DFT results

TaIrAu (space group Imm2); DFT-r2SCAN; imaginary part of the interband dielectric function at 0.5 eV: 6.2; imaginary part of the interband dielectric function at 0.75 eV: 18; imaginary part of the interband dielectric function at 1 eV: 19; imaginary part of the interband dielectric function at 1.25 eV: 19; imaginary part of the interband dielectric function at 1.5 eV: 21; imaginary part of the interband dielectric function at 2 eV: 18
Y3Ni3Si (space group C2/m); DFT-r2SCAN; density of states at the Fermi level: 0.75 per eV per atom
Nb2B3 (space group Cmcm); DFT-r2SCAN; stiffness matrix element C44: 223 GPa; stiffness matrix element C55: 251 GPa; stiffness matrix element C66: 240 GPa
BaMnO₃ (space group P6̄m2); r2SCAN+U; energy separation to the next valence band of the same spin: 0.07 eV
Ca₄InSnN₂ (space group Amm2); DFT-r2SCAN; imaginary part of the interband dielectric function at 0.5 eV: 28; imaginary part of the interband dielectric function at 0.75 eV: 11; imaginary part of the interband dielectric function at 1 eV: 7.3; imaginary part of the interband dielectric function at 1.25 eV: 6.9; imaginary part of the interband dielectric function at 1.5 eV: 5.5; imaginary part of the interband dielectric function at 2 eV: 7.7
Ti2Ni-type Hf₂Co; DFT-r2SCAN; average volume per atom: 17.8 A^3/atom
Sc₃CoNi₈ (space group R3m); DFT-r2SCAN; density of states at the Fermi level: 0.72 per eV per atom
BaFeSi3 (space group I4mm); DFT-r2SCAN; Re(ε) at 633 nm: 1.5; ε2 at 633 nm: 15
Ba₆Se₃SBr₂ (space group C2/m); r2SCAN+rVV10; Ba 5d partial density of states at the Fermi level per eV per Ba atom: 0.60; Se 4p partial density of states at the Fermi level per eV per Se atom: 0.032; S 3p partial density of states at the Fermi level per eV per S atom: 0.034; Br 4p partial density of states at the Fermi level per eV per Br atom: 0.026
Cs₃CdI₅ (space group Pnma); r2SCAN+rVV10; mean Bader basin volume V_Bader of Cs: 41.0 Å³; mean Bader basin volume V_Bader of Cd: 21.6 Å³; mean Bader basin volume V_Bader of I: 56.0 Å³
Hf6Co23 (space group Fm-3m); DFT-r2SCAN; Vzz(Hf): 14.2 ×10²¹ V/m²; EFG asymmetry (Hf): 0.00; absolute value of the nuclear quadrupole coupling constant of hafnium: 1155 MHz; highest zero-field quadrupole resonance frequency of the Hf nuclei: 247 MHz
Zr₅Ru₃ (space group P4/mmm); DFT-r2SCAN; imaginary part of the interband dielectric function at 3 eV: 19; imaginary part of the interband dielectric function at 5 eV: 12